DFT results

| Formula | System | Functional | Remark | Quadrupole coupling C_Q of ¹⁷O [MHz] |
|---|---|---|---|---|
| glassy InGaZnO4 | O atom (bonded to 1 In and 2 Ga at 1.84 to 2.22 Å), defect-free quenched configuration #7 | HSE06 on r2SCAN geometries | such values missed their lab check; a learned potential made the glass | 5.28 |